First-principles data

Task: estimate the r2SCAN shifted to the HSE06 gap result for monoclinic Hg6Si2O7 (space group C2/m).
Answer: calculated absorption onset energy minus bandgap 0.42 eV, photon energy at which the direct absorption coefficient reaches 10 μm⁻¹ 3.60 eV, direct absorption coefficient at 589 nm 0.00 per μm and ideal solar cell efficiency for a 0.5 μm thick absorber with direct absorption only 5.7 %

Task: estimate the r2SCAN+U+rVV10 shifted to the HSE06 gap result for trigonal KPbVCl6 (space group P312).
Answer: calculated absorption onset energy minus bandgap 0.04 eV, photon energy at which the direct absorption coefficient reaches 10 μm⁻¹ 3.56 eV, direct absorption coefficient at 589 nm 0.00 per μm and ideal solar cell efficiency for a 0.5 μm thick absorber with direct absorption only 10.2 %

Task: estimate the r2SCAN+rVV10 shifted to the HSE06 gap result for tetragonal Sr2Ca2Sb2S (space group I4/mmm).
Answer: calculated absorption onset energy minus bandgap 0.31 eV, photon energy at which the direct absorption coefficient reaches 10 μm⁻¹ 2.27 eV, direct absorption coefficient at 589 nm 8.2 per μm and ideal solar cell efficiency for a 0.5 μm thick absorber with direct absorption only 22.2 %

Q: What does r2SCAN shifted to the HSE06 gap give for rhombohedral Sr4Ce3PuN8 (space group R-3m)?
A: The calculated absorption onset energy minus bandgap is 0.03 eV, the photon energy at which the direct absorption coefficient reaches 10 μm⁻¹ is 2.21 eV, the direct absorption coefficient at 589 nm is 7.1 per μm and the ideal solar cell efficiency for a 0.5 μm thick absorber with direct absorption only is 30.7 %.

Task: estimate the r2SCAN shifted to the HSE06 gap+SOC result for monoclinic MgPbAt4 (space group C2/m).
Answer: calculated absorption onset energy minus bandgap 0.20 eV, photon energy at which the direct absorption coefficient reaches 10 μm⁻¹ 2.07 eV, direct absorption coefficient at 589 nm 11 per μm and ideal solar cell efficiency for a 0.5 μm thick absorber with direct absorption only 23.7 %

Q: What does r2SCAN+rVV10 shifted to the HSE06 gap give for trigonal HgNpSnCl6 (space group P312)?
A: The calculated absorption onset energy minus bandgap is 0.10 eV, the photon energy at which the direct absorption coefficient reaches 10 μm⁻¹ is 1.72 eV, the direct absorption coefficient at 589 nm is 0.00 per μm and the ideal solar cell efficiency for a 0.5 μm thick absorber with direct absorption only is 21.9 %.

Task: estimate the r2SCAN+rVV10 shifted to the HSE06 gap result for trigonal SnAs4Se7 (space group P-3m1).
Answer: calculated absorption onset energy minus bandgap 0.23 eV, photon energy at which the direct absorption coefficient reaches 10 μm⁻¹ 1.13 eV, direct absorption coefficient at 589 nm 76 per μm and ideal solar cell efficiency for a 0.5 μm thick absorber with direct absorption only 12.6 %

Q: What does r2SCAN+rVV10 shifted to the HSE06 gap give for orthorhombic RbCdPuTe3 (space group Cmcm)?
A: The calculated absorption onset energy minus bandgap is 0.49 eV, the photon energy at which the direct absorption coefficient reaches 10 μm⁻¹ is 2.41 eV, the direct absorption coefficient at 589 nm is 0.29 per μm and the ideal solar cell efficiency for a 0.5 μm thick absorber with direct absorption only is 14.3 %.

Q: What does r2SCAN+rVV10 shifted to the HSE06 gap give for trigonal CoNbTe2 (space group P3m1)?
A: The calculated absorption onset energy minus bandgap is 0.41 eV, the photon energy at which the direct absorption coefficient reaches 10 μm⁻¹ is 1.28 eV, the direct absorption coefficient at 589 nm is 21 per μm and the ideal solar cell efficiency for a 0.5 μm thick absorber with direct absorption only is 18.9 %.

Q: What does r2SCAN+rVV10 shifted to the HSE06 gap give for monoclinic V2Te3 (space group C2/m)?
A: The calculated absorption onset energy minus bandgap is 0.66 eV, the photon energy at which the direct absorption coefficient reaches 10 μm⁻¹ is 1.06 eV, the direct absorption coefficient at 589 nm is 45 per μm and the ideal solar cell efficiency for a 0.5 μm thick absorber with direct absorption only is 2.8 %.

Task: estimate the r2SCAN+U+rVV10 shifted to the HSE06 gap result for monoclinic HgFeCl2 (space group C2/m).
Answer: calculated absorption onset energy minus bandgap 1.12 eV, photon energy at which the direct absorption coefficient reaches 10 μm⁻¹ 2.62 eV, direct absorption coefficient at 589 nm 0.79 per μm and ideal solar cell efficiency for a 0.5 μm thick absorber with direct absorption only 8.3 %

Q: What does r2SCAN shifted to the HSE06 gap give for tetragonal BeCdSn2P4 (space group I-4)?
A: The calculated absorption onset energy minus bandgap is 0.08 eV, the photon energy at which the direct absorption coefficient reaches 10 μm⁻¹ is 2.46 eV, the direct absorption coefficient at 589 nm is 4.3 per μm and the ideal solar cell efficiency for a 0.5 μm thick absorber with direct absorption only is 27.3 %.

Q: What does r2SCAN+rVV10 shifted to the HSE06 gap give for monoclinic CrVS4 (space group C2)?
A: The calculated absorption onset energy minus bandgap is 0.30 eV, the photon energy at which the direct absorption coefficient reaches 10 μm⁻¹ is 1.11 eV, the direct absorption coefficient at 589 nm is 30 per μm and the ideal solar cell efficiency for a 0.5 μm thick absorber with direct absorption only is 17.8 %.

Task: estimate the r2SCAN shifted to the HSE06 gap result for monoclinic Li4RuTcO6 (space group C2).
Answer: calculated absorption onset energy minus bandgap 0.02 eV, photon energy at which the direct absorption coefficient reaches 10 μm⁻¹ 2.64 eV, direct absorption coefficient at 589 nm 0.00 per μm and ideal solar cell efficiency for a 0.5 μm thick absorber with direct absorption only 16.3 %

Q: What does r2SCAN+U shifted to the HSE06 gap give for TlFePaO5 (space group P-1)?
A: The calculated absorption onset energy minus bandgap is 0.15 eV, the photon energy at which the direct absorption coefficient reaches 10 μm⁻¹ is 1.33 eV, the direct absorption coefficient at 589 nm is 0.52 per μm and the ideal solar cell efficiency for a 0.5 μm thick absorber with direct absorption only is 21.9 %.

Q: What does r2SCAN+rVV10 shifted to the HSE06 gap give for hexagonal ordered MoTe0.5Se1.5 (space group P-6m2)?
A: The calculated absorption onset energy minus bandgap is 0.56 eV, the photon energy at which the direct absorption coefficient reaches 10 μm⁻¹ is 1.73 eV, the direct absorption coefficient at 589 nm is 24 per μm and the ideal solar cell efficiency for a 0.5 μm thick absorber with direct absorption only is 17.6 %.

Q: What does r2SCAN+rVV10 shifted to the HSE06 gap give for tetragonal BaIn2Te4 (space group P4/nbm)?
A: The calculated absorption onset energy minus bandgap is 0.91 eV, the photon energy at which the direct absorption coefficient reaches 10 μm⁻¹ is 2.62 eV, the direct absorption coefficient at 589 nm is 0.13 per μm and the ideal solar cell efficiency for a 0.5 μm thick absorber with direct absorption only is 10.1 %.

Task: estimate the r2SCAN+rVV10 shifted to the HSE06 gap result for Cs2Au2TiTe4 (space group C222).
Answer: calculated absorption onset energy minus bandgap 0.59 eV, photon energy at which the direct absorption coefficient reaches 10 μm⁻¹ 2.10 eV, direct absorption coefficient at 589 nm 10 per μm and ideal solar cell efficiency for a 0.5 μm thick absorber with direct absorption only 15.5 %

Task: estimate the r2SCAN+rVV10 shifted to the HSE06 gap result for monoclinic ordered Cs1.5Na0.5AuAs (space group Pm).
Answer: calculated absorption onset energy minus bandgap 0.13 eV, photon energy at which the direct absorption coefficient reaches 10 μm⁻¹ 2.07 eV, direct absorption coefficient at 589 nm 12 per μm and ideal solar cell efficiency for a 0.5 μm thick absorber with direct absorption only 29.0 %

Q: What does r2SCAN+rVV10 shifted to the HSE06 gap give for Li4PrEr3Te8 (space group R-3m) (remark: 4f levels left out)?
A: The calculated absorption onset energy minus bandgap is 1.09 eV, the photon energy at which the direct absorption coefficient reaches 10 μm⁻¹ is 2.81 eV, the direct absorption coefficient at 589 nm is 0.29 per μm and the ideal solar cell efficiency for a 0.5 μm thick absorber with direct absorption only is 10.7 %.

Task: estimate the r2SCAN+rVV10 shifted to the HSE06 gap result for rhombohedral CsRb2Ag3Sb2 (space group R-3m).
Answer: calculated absorption onset energy minus bandgap 0.19 eV, photon energy at which the direct absorption coefficient reaches 10 μm⁻¹ 2.26 eV, direct absorption coefficient at 589 nm 5.5 per μm and ideal solar cell efficiency for a 0.5 μm thick absorber with direct absorption only 22.3 %

Q: What does r2SCAN shifted to the HSE06 gap give for 2-MnP4?
A: The calculated absorption onset energy minus bandgap is 0.25 eV, the photon energy at which the direct absorption coefficient reaches 10 μm⁻¹ is 2.48 eV, the direct absorption coefficient at 589 nm is 3.7 per μm and the ideal solar cell efficiency for a 0.5 μm thick absorber with direct absorption only is 24.4 %.

Task: estimate the r2SCAN+rVV10 shifted to the HSE06 gap result for orthorhombic PrTeI (space group Pmmn) (remark: 4f levels left out).
Answer: calculated absorption onset energy minus bandgap 0.13 eV, photon energy at which the direct absorption coefficient reaches 10 μm⁻¹ 2.87 eV, direct absorption coefficient at 589 nm 4.8 per μm and ideal solar cell efficiency for a 0.5 μm thick absorber with direct absorption only 25.9 %

Task: estimate the r2SCAN+rVV10 shifted to the HSE06 gap result for orthorhombic Rb2LiVSe4 (space group Fddd).
Answer: calculated absorption onset energy minus bandgap 0.13 eV, photon energy at which the direct absorption coefficient reaches 10 μm⁻¹ 2.71 eV, direct absorption coefficient at 589 nm 0.34 per μm and ideal solar cell efficiency for a 0.5 μm thick absorber with direct absorption only 18.6 %